First-principles data

| compound | space group | theory | remark | highest optical phonon frequency at Γ [cm-1] |
|---|---|---|---|---|
| NbNiSi (niobium nickel silicide) | F-43m, #216 | PBE | without LO-TO splitting | 298 |